Calculated properties

With DFT-r2SCAN, we obtain for NbIn5Al (P-62m) a magnetic moment of 0.00 μB per atom. Calculations on praseodymium trihydride (#12) with DFT-PBEsol yield a shear modulus of 40 GPa and a Young's modulus of 104 GPa.